First-principles data

MgNi₄O₈ (R3̄m), Cl-for-O substitution (3-fold site), on 1 of 16 sublattice sites
functional: PBEsol+DMFT
remark: not the ground state
largest screened d-shell local moment in the paramagnetic phase: 1.825 μB
maximum short-time (τ = 0) d-shell moment: 1.877 μB

Cu6MnWSe8 (P-4m2), neutral Se interstitial, 32-atom cell
functional: PBEsol+DMFT
largest screened d-shell local moment in the paramagnetic phase: 4.242 μB
maximum short-time (τ = 0) d-shell moment: 4.343 μB

CoNiCuAl₃ (P4mm), (110) surface plane, 6.1 Å thick film
functional: PBEsol+DMFT
largest screened d-shell local moment in the paramagnetic phase: 0.377 μB
maximum short-time (τ = 0) d-shell moment: 1.374 μB
ratio of the quasiparticle effective mass to the band mass: 1.429

SrMnSb₂ (P4/nmm)
functional: PBEsol+DMFT
remark: not the ground state
largest screened d-shell local moment in the paramagnetic phase: 3.867 μB
maximum short-time (τ = 0) d-shell moment: 3.949 μB

YRhZn₄ (F4̄3m), neutral vacancy on the Rh sublattice, 24 atoms/cell
functional: PBEsol+DMFT
largest screened d-shell local moment in the paramagnetic phase: 0.000 μB
maximum short-time (τ = 0) d-shell moment: 1.122 μB

wurtzite cadmium selenide (P6₃mc), Nb-for-Cd substitution, 25% Nb doping
functional: PBEsol+DMFT
largest screened d-shell local moment in the paramagnetic phase: 2.150 μB
maximum short-time (τ = 0) d-shell moment: 2.542 μB

TiVS2 (P-31m)
functional: PBEsol+DMFT
largest screened d-shell local moment in the paramagnetic phase: 0.686 μB
maximum short-time (τ = 0) d-shell moment: 2.031 μB
ratio of the quasiparticle effective mass to the band mass: 1.506

ordered Zr₂.₅Ti₀.₅O₄ (Cmmm)
functional: PBEsol+DMFT
largest screened d-shell local moment in the paramagnetic phase: 0.327 μB
maximum short-time (τ = 0) d-shell moment: 1.435 μB
ratio of the quasiparticle effective mass to the band mass: 1.214

CoAu₂AgIn (P3m1), Al-for-Co substitution, on 1 of 6 sublattice sites
functional: PBEsol+DMFT
largest screened d-shell local moment in the paramagnetic phase: 1.267 μB
maximum short-time (τ = 0) d-shell moment: 1.722 μB

A15 iron (Pm3̄n), (001) surface plane, 9.4 Å thick film
functional: PBEsol+DMFT
largest screened d-shell local moment in the paramagnetic phase: 2.849 μB
maximum short-time (τ = 0) d-shell moment: 2.948 μB

YMnPt₆ (P4/mmm), Cu-for-Pt substitution (next to 4 Mn and 8 Pt), on 1 of 24 sublattice sites
functional: PBEsol+DMFT
largest screened d-shell local moment in the paramagnetic phase: 4.053 μB
maximum short-time (τ = 0) d-shell moment: 4.143 μB

MoVSe₄ (Pmma)
functional: PBEsol+DMFT
largest screened d-shell local moment in the paramagnetic phase: 0.455 μB
maximum short-time (τ = 0) d-shell moment: 1.877 μB

FeGaGe (Fddd)
functional: PBEsol+DMFT
largest screened d-shell local moment in the paramagnetic phase: 0.829 μB
maximum short-time (τ = 0) d-shell moment: 1.839 μB

LaIrCoP₂ (I4̄m2), neutral C in an interstitial position, 25 atoms/cell
functional: PBEsol+DMFT
largest screened d-shell local moment in the paramagnetic phase: 0.257 μB
maximum short-time (τ = 0) d-shell moment: 1.404 μB

iron(II,III) sulfide (C2/m)
functional: PBEsol+DMFT
largest screened d-shell local moment in the paramagnetic phase: 1.104 μB
maximum short-time (τ = 0) d-shell moment: 1.968 μB
ratio of the quasiparticle effective mass to the band mass: 2.214

CrMnSe4, sheet
functional: PBEsol+DMFT
largest screened d-shell local moment in the paramagnetic phase: 3.070 μB
maximum short-time (τ = 0) d-shell moment: 3.316 μB

Rb₃CrH₆ (Fm3̄m), (110) surface plane, 6.2 Å thick film
functional: PBEsol+DMFT
largest screened d-shell local moment in the paramagnetic phase: 3.327 μB
maximum short-time (τ = 0) d-shell moment: 3.502 μB

Fe4CoPdNi2 (I4mm), (100) surface, 3.6 Å film
functional: PBEsol+DMFT
largest screened d-shell local moment in the paramagnetic phase: 2.722 μB
maximum short-time (τ = 0) d-shell moment: 2.873 μB

VTi3C3N (R3m)
functional: PBEsol+DMFT
largest screened d-shell local moment in the paramagnetic phase: 0.120 μB
maximum short-time (τ = 0) d-shell moment: 1.731 μB
ratio of the quasiparticle effective mass to the band mass: 1.130

Y2MnCuC (P4/mmm), neutral Cu-on-Mn antisite, 30-atom cell
functional: PBEsol+DMFT
remark: not the ground state
largest screened d-shell local moment in the paramagnetic phase: 2.563 μB
maximum short-time (τ = 0) d-shell moment: 2.987 μB

MgHfFe4 (F-43m), neutral Hf-on-Mg antisite, 24-atom cell
functional: PBEsol+DMFT
largest screened d-shell local moment in the paramagnetic phase: 0.906 μB
maximum short-time (τ = 0) d-shell moment: 1.971 μB

NbGeAs (P4/nmm), (100) surface plane, 10.7 Å thick film
functional: PBEsol+DMFT
largest screened d-shell local moment in the paramagnetic phase: 0.324 μB
maximum short-time (τ = 0) d-shell moment: 1.787 μB
ratio of the quasiparticle effective mass to the band mass: 1.147

LaNi₂O₄ (C2/c)
functional: PBEsol+DMFT
largest screened d-shell local moment in the paramagnetic phase: 1.454 μB
maximum short-time (τ = 0) d-shell moment: 1.658 μB

Tb₂CoGa₈ (P4/mmm)
functional: PBEsol+DMFT
remark: not the ground state
largest screened d-shell local moment in the paramagnetic phase: 0.080 μB
maximum short-time (τ = 0) d-shell moment: 1.353 μB

MoP2 (Cmc21)
functional: PBEsol+DMFT
largest screened d-shell local moment in the paramagnetic phase: 0.093 μB
maximum short-time (τ = 0) d-shell moment: 1.705 μB

Mg2MnSe3 (Cm), neutral Mn vacancy, 30-atom cell
functional: PBEsol+DMFT
remark: not the ground state
largest screened d-shell local moment in the paramagnetic phase: 4.763 μB
maximum short-time (τ = 0) d-shell moment: 4.790 μB

V2Te (P4/nmm), Br substituting for Te, 1 in 8
functional: PBEsol+DMFT
largest screened d-shell local moment in the paramagnetic phase: 0.405 μB
maximum short-time (τ = 0) d-shell moment: 1.996 μB

ZrVN₂ (I4₁/amd), Cr-for-vanadium substitution, on 1 of 8 sublattice sites
functional: PBEsol+DMFT
remark: not the ground state
largest screened d-shell local moment in the paramagnetic phase: 2.655 μB
maximum short-time (τ = 0) d-shell moment: 2.899 μB

YCo₃Cu₂ (P6/mmm)
functional: PBEsol+DMFT
largest screened d-shell local moment in the paramagnetic phase: 0.856 μB
maximum short-time (τ = 0) d-shell moment: 1.602 μB

brownmillerite-type Sr₂MnGaO₅
functional: PBEsol+DMFT
largest screened d-shell local moment in the paramagnetic phase: 3.898 μB
maximum short-time (τ = 0) d-shell moment: 3.980 μB

MnFe₂Ge (F4̄3m)
functional: PBEsol+DMFT
largest screened d-shell local moment in the paramagnetic phase: 2.213 μB
maximum short-time (τ = 0) d-shell moment: 2.513 μB

K₂NiPbN₆O₁₂ (Fm3̄), neutral vacancy on the O sublattice, 44 atoms/cell
functional: PBEsol+DMFT
largest screened d-shell local moment in the paramagnetic phase: 1.673 μB
maximum short-time (τ = 0) d-shell moment: 1.792 μB